DFT results

compound & case & theory & remark & result \\
\hline
wurtzite AlN with 8.33% Zn and 8.33% Ti on the cation sublattice & (0001) film, in-plane biaxial strain -1%, a single quasi-random Al$_{40}$Zn$_4$Ti$_4$N$_{48}$ configuration, best (lowest) unconstrained path found for reversing P in 48 f.u. & HSE06 on r2SCAN+rVV10 geometries & not checked against measurements & polarization switching barrier 83.8 meV per formula unit \\
wurtzite Al0.67Sc0.33N with Hf on 4.17% of the cation sites and C on 4.17% of the anion sites & stress-free, one quasi-random Al30Sc16Hf2C2N46 cell, lowest unconstrained path found for polarization reversal in 48 formula units & r2SCAN & not checked against measurements & polarization switching barrier 59.8 meV per formula unit \\
polar Pca2₁ phase of ZrO$_2$ with 12.5 cat.% Sc and compensating vacancies on 3.12% of O sites & film orientation (001), biaxial strain -2%, one Zr$_{28}$Sc$_4$O$_{62}$ SQS, switching path: uniform, via tetragonal & r2SCAN+rVV10 & not checked against measurements; the polar phase is strongly distorted; the path passes a structure below both polar states & polarization switching barrier 8.2 meV per formula unit \\
w-Al$_{0.67}$Sc$_{0.33}$N:Y with Y at 16.7% of cation sites & (0001) layer under equibiaxial strain of +2%, one Al$_{24}$Sc$_{16}$Y$_8$N$_{48}$ special quasi-random cell, domain-wall-free polarity inversion through the h-BN-like layered structure & r2SCAN+rVV10 & not checked against measurements & polarization switching barrier 95.3 meV per formula unit; E$_{reversed}$ − E$_{initial}$ (dopants fixed in place) 0.3 meV per formula unit \\
polar orthorhombic (Pca21) Hf0.5Zr0.5O2 with Ba on 3.12% of the cation sites and compensating vacancies on 1.56% of the O sites & (001) film at -2% biaxial strain, one quasi-random Zr16Hf15BaO63 cell, uniform polarization reversal with the polar and spacer layers swapping roles & r2SCAN & not checked against measurements & polarization switching barrier 77.1 meV per formula unit; E$_{reversed}$ − E$_{initial}$ (dopants fixed in place) 35.8 meV per formula unit; P$_s$ along c (ΔP/2) 53.6 μC cm⁻² \\
polar Pca2₁ phase of HfO$_2$ with 3.12 cat.% Y and 3.12 cat.% P & cell relaxed to zero stress, single Hf$_{30}$YPO$_{64}$ SQS, all units switched together through Pbcm, oxygen penetrating the cation planes & LDA & not checked against measurements & polarization switching barrier 168.1 meV per formula unit; E$_{reversed}$ − E$_{initial}$ (dopants fixed in place) 2.9 meV per formula unit; P$_s$ along c (ΔP/2) 73.7 μC cm⁻² \\
polar Pca2₁ phase of HfO$_2$ with 6.25 cat.% La and compensating vacancies on 1.56% of O sites & film orientation (111), biaxial strain +3%, one Hf$_{30}$La$_2$O$_{63}$ SQS, switching path: uniform, via tetragonal & PBEsol & not checked against measurements; probably an upper bound; the tetragonal structure is no minimum here, so the path may pass by others & polarization switching barrier 37.1 meV per formula unit \\
polar Pca2₁ phase of Hf$_{0.5}$Zr$_{0.5}$O$_2$ with 6.25 cat.% Sr and compensating vacancies on 3.12% of O sites & (111) film, in-plane biaxial strain +2%, a single quasi-random Hf$_{15}$Zr$_{15}$Sr$_2$O$_{62}$ configuration, best (lowest) unconstrained path found for reversing P in 32 f.u. & r2SCAN & not checked against measurements & polarization switching barrier 32.9 meV per formula unit \\
wurtzite ZnO with 4.17% Li and 4.17% Sc on the cation sublattice & zero external stress, single Zn$_{44}$Li$_2$Sc$_2$O$_{48}$ SQS cell, concerted ferroelectric switching via layered hexagonal geometry & HSE06 on r2SCAN+rVV10 geometries & not checked against measurements & polarization switching barrier 101.9 meV per formula unit \\
polar orthorhombic (Pca21) Hf0.5Zr0.5O2 with Ce on 12.5% of the cation sites & (111) film at -2% biaxial strain, one quasi-random Hf14Zr14Ce4O64 cell, uniform polarization reversal with the polar and spacer layers swapping roles & LDA & not checked against measurements & polarization switching barrier 18.4 meV per formula unit; E$_{reversed}$ − E$_{initial}$ (dopants fixed in place) 3.9 meV per formula unit; P$_s$ along c (ΔP/2) 48.0 μC cm⁻² \\
polar orthorhombic (Pca21) ZrO2 with La on 6.25% of the cation sites and compensating vacancies on 1.56% of the O sites & (001) film at -1% biaxial strain, one quasi-random Zr30La2O63 cell, uniform polarization reversal with oxygen crossing the cation planes, through Pbcm & r2SCAN & not checked against measurements & polarization switching barrier 131.2 meV per formula unit; E$_{reversed}$ − E$_{initial}$ (dopants fixed in place) 5.0 meV per formula unit; P$_s$ along c (ΔP/2) 65.7 μC cm⁻² \\
Ta- and N-doped o-ZrO$_2$ (Pca2₁), Ta on 6.25% of cation sites and N on 3.12% of anion sites & cell relaxed to zero stress, single Zr$_{30}$Ta$_2$O$_{62}$N$_2$ SQS, all units switched together through Pbcm, oxygen penetrating the cation planes & LDA & not checked against measurements & polarization switching barrier 133.2 meV per formula unit; E$_{reversed}$ − E$_{initial}$ (dopants fixed in place) 4.7 meV per formula unit; P$_s$ along c (ΔP/2) 66.2 μC cm⁻² \\
wurtzite AlN with 8.33% B and 8.33% Y on the cation sublattice & zero external stress, single Al$_{40}$B$_4$Y$_4$N$_{48}$ SQS cell, concerted ferroelectric switching via layered hexagonal geometry & r2SCAN+rVV10 & not checked against measurements & polarization switching barrier 273.2 meV per formula unit; E$_{reversed}$ − E$_{initial}$ (dopants fixed in place) -8.7 meV per formula unit \\
wurtzite AlN with Zn on 16.7% of the cation sites and Hf on 16.7% of the cation sites & (0001) film at -2% biaxial strain, one quasi-random Al32Zn8Hf8N48 cell, lowest unconstrained path found for polarization reversal in 48 formula units & LDA & not checked against measurements & polarization switching barrier 74.5 meV per formula unit \\
polar orthorhombic (Pca21) Hf0.5Zr0.5O2 with Sr on 3.12% of the cation sites and compensating vacancies on 1.56% of the O sites & (001) film at -3% biaxial strain, one quasi-random Zr16Hf15SrO63 cell, uniform polarization reversal with the polar and spacer layers swapping roles & LDA & not checked against measurements & polarization switching barrier 59.1 meV per formula unit; E$_{reversed}$ − E$_{initial}$ (dopants fixed in place) 30.8 meV per formula unit; P$_s$ along c (ΔP/2) 59.2 μC cm⁻² \\
polar Pca2₁ phase of Hf$_{0.75}$Zr$_{0.25}$O$_2$ with 3.12 cat.% Ca and compensating vacancies on 1.56% of O sites & zero stress, single Hf$_{23}$Zr$_8$CaO$_{63}$ SQS, homogeneous polarization switching via the tetragonal phase & PBEsol & not checked against measurements & polarization switching barrier 54.1 meV per formula unit; E$_{reversed}$ − E$_{initial}$ (dopants fixed in place) 14.9 meV per formula unit; P$_s$ along c (ΔP/2) 50.0 μC cm⁻² \\